rev-vdW-DF2 predicts that a 3-atom Pt cluster on β-Si3N4(10-10) with 4.5 NH2 and 4.5 NH per nm² (lowest form found, unreacted with the surface) (remark: the same calculation in r2SCAN+rVV10 missed its lab check; may include a change of the surface itself; the program warned about an electronic state) has a per-atom atomisation energy of the adsorbed cluster into gas-phase atoms, leaving the clean slab of 3.96 eV.